triclinic C16H14Cl3N3O (P-1) by r²SCAN+rVV10 shifted to the HSE06 gap => refractive index n for 589 nm light polarised at 27° to the c axis 1.56, RI at 589 nm (vibration direction 19° from a) 2.05, n (λ = 589 nm, E at 22° to b) 2.60
hexagonal BaGeSi3O9 (P-6c2) by DFT-r2SCAN => mean net atomic charge of Ba from Bader analysis 1.71 e, mean net atomic charge of Ge from Bader analysis 2.68 e, mean net atomic charge of Si from Bader analysis 3.33 e, mean net atomic charge of O from Bader analysis -1.60 e
monoclinic Li2TiV2S6 (C2/m) by r²SCAN + spin-orbit coupling => magnetocrystalline anisotropy constant 0.039 MJ/m³, magneto-crystalline anisotropy energy E_MCA 0.023 meV per magnetic atom, anisotropy field 0.40 T, magnetic hardness parameter κ 0.90, theoretical limit of the magnetic energy product (BH)_max 12 kJ/m³, spin contribution to the magnetization 0.25 T
monoclinic Tl3Ca2SbO6 (C2/m) by DFT-r2SCAN => m_e* at 15° from a 0.20 m0, conduction-band effective mass at 15° from the normal to the (001) plane 0.46 m0, conduction-band effective mass along b 0.60 m0
orthorhombic La4AsP3 (Cmmm) by r²SCAN+rVV10 => elastic constant C44 35.4 GPa, elastic constant C55 73.2 GPa, elastic constant C66 35.5 GPa
hexagonal EuCoOS (P63mc) by DFT-HSE06 => calculated bandgap 0.7 eV
tetragonal Zr5Ru4Pd (P4/mmm) by DFT-r2SCAN => plasma frequency ω_p 4.11 eV, rms band velocity at the Fermi level 4.60 ×10⁵ m/s, ρλ 14.7 ×10⁻¹⁶ Ω m², ω_p,min 3.96 eV, largest intraband plasma frequency 4.18 eV, product of resistivity and electron mean free path along the most favourable axis 14.5 ×10⁻¹⁶ Ω m²
monoclinic NbIrSe4 (Cm) by r²SCAN+rVV10 => hole effective mass perpendicular to the bc plane 0.48 m0, b-axis hole effective mass 1.1 m0, hole effective mass along the c axis 2.1 m0
Fe2Ge (P-3m1) by DFT-r2SCAN => magnetic moment 1.5 μB/atom
triclinic C11H11NO5Zn (P-1) by r²SCAN+rVV10 => elastic constant C44 3.8 GPa, elastic constant C55 18.2 GPa, elastic constant C66 24.3 GPa, elastic constant C14 0.3 GPa, elastic constant C15 3.3 GPa, elastic constant C16 13.9 GPa
monoclinic CdSnSbAs (Cc) by r²SCAN+rVV10 => Cd-4d N(E_F) per eV per Cd atom 0.00, Sn-5s N(E_F) per eV per Sn atom 0.00, Sn-5p N(E_F) per eV per Sn atom 0.00, Sb-5s N(E_F) per eV per Sb atom 0.00, Sb-5p N(E_F) per eV per Sb atom 0.005, As-4s N(E_F) per eV per As atom 0.00
B19 WIr (Pmma) by DFT-r2SCAN => mean W Bader volume 13.0 Å3, mean Ir Bader volume 16.7 Å3